When the (10-2) surface of MnFeB (C2/m) is calculated with r2SCAN, the work function φ is 4.7 eV.
We ran PBEsol, from the optical spectrum on HfZrTi$_2$Sb$_2$ (I4mm, tetragonal) (wavelength: 555, thickness: 200) and found that its plasma frequency of the conduction electrons is 3.39 eV.
We ran r²SCAN+U on YVO$_4$ (I4$_1$/amd, tetragonal) (temperature: 300) and found that its κ$_{ph}$ ∥ c (300 K, BTE, r2SCAN with Hubbard U) is 11.54 W/(m K). Experimentally, YVO4 (I41/amd) has a thermal conductivity of 9.5 W/(m K) (single crystal, along c, undoped, approximate literature average).
We ran r²SCAN+rVV10 on Zr$_3$AsTe$_3$ (R3m, rhombohedral) and found that its atomic volume is 26 Å3/atom.
When MgGa2Te4 (I-4) is calculated with HSE06, the E$_f$ is -0.6 eV per atom.
We ran r2SCAN on Ca3TmRh8 (R3m) and found that its atomic volume is 17 Å3/atom.
We ran Boltzmann equation in r²SCAN, with Al's mass set to 114.8 on InAlO$_3$ (P6$_3$/mmc, hexagonal) (temperature: 300, mass of: Al, mass: 114.8) and found that its share of κ$_{lat}$ due to interband phonon tunnelling at 300 K (r2SCAN, Boltzmann equation, mass substitution on one element) is 1.00 %, its 4-phonon to total scattering rate ratio τ$_{4ph}$⁻¹/τ$_{tot}$⁻¹ for heat-carrying modes with one element's mass rescaled (phonon BTE, r2SCAN, 300 K) is 3.0 %, its Λ$_{50}$ at 300 K (phonon BTE, r2SCAN, mass of one element changed) is 114.3 nm, its r2SCAN phonon thermal conductivity in the a direction at 300 K from Boltzmann transport theory with one element's mass artificially altered is 32.16 W/(m K), its b-axis lattice thermal conductivity at 300 K (BTE, r2SCAN) with the atomic mass of one element changed is 32.16 W/(m K) and its phonon thermal conductivity in the c direction at 300 K from the BTE with r2SCAN force constants and one element assigned a different mass is 30.25 W/(m K).
When the (102) surface of Ag2ZnGeS4 (I-42m) is calculated with r²SCAN+rVV10, the surface energy γ is 0.6 J m⁻².
We ran r2SCAN on ZrNF (P21/c) and found that its r2SCAN Boltzmann-transport lattice thermal conductivity κ$_l$ along the best-conducting direction at 300 K is 9.19 W/(m K).
When NaCu(SO$_4$)F (C2/c, monoclinic) is calculated with r²SCAN+U+rVV10, the compression modulus is 65 GPa.
When K$_2$NaTiOF$_5$ (I4mm, tetragonal) is calculated with r2SCAN, the magnetic moment is 0.0 Bohr magnetons per atom.
We ran r²SCAN+rVV10 on Ag$_2$CdSnTe$_4$ (I$\bar{4}$2m, tetragonal) and found that its κ$_{ph}$,a (300 K, r2SCAN BTE) is 0.98 W/(m K), its component of the lattice thermal conductivity tensor along b at 300 K (DFT-r2SCAN, BTE) is 0.98 W/(m K), its c-axis κ$_{lat}$ at 300 K from first-principles Boltzmann transport (r²SCAN) is 0.82 W/(m K), its phonon mean free path at 50% cumulative lattice thermal conductivity at 300 K (BTE, r2SCAN) is 17.4 nm, its directionally averaged lattice thermal conductivity κ$_l$ at 300 K for a monoisotopic composition (Peierls–Boltzmann equation, r2SCAN) is 0.93 W/(m K) and its r2SCAN BTE 4ph share of heat-carrying phonon scattering at T = 300 K is 36.5 %.
When TaSbO$_4$ (P$\bar{1}$, triclinic) is calculated with r2SCAN, the r2SCAN Boltzmann-transport lattice thermal conductivity κ$_l$ along the best-conducting direction at 300 K is 2.27 W/(m K).
When GdMgSn (I4/mmm, tetragonal) is calculated with r2SCAN, the E$_f$ is -0.6 eV per atom.
We ran r²SCAN, with independent particles on NiNb$_3$Se$_6$ (P6$_3$22, hexagonal) and found that its k (film, λ = 365 nm) is 1.54 and its optical constant n of the film at a wavelength of 365 nm is 2.98.
We ran r2SCAN on CaCu2 (Fd-3m) and found that its imaginary part of the interband dielectric function averaged over 800–2500 nm is 43.5, its volume-normalized absorption cross-section of a small spherical particle in water, averaged over λ = 700–1350 nm is 3.1 μm² per μm³ and its volume-normalized absorption cross-section of a small spherical particle in water, averaged over λ = 400–700 nm is 35.4 μm² per μm³.